Computed values

CuFeO(PO4) in C2/c was studied in r²SCAN+rVV10, where its formation energy equals -1.80 eV per atom.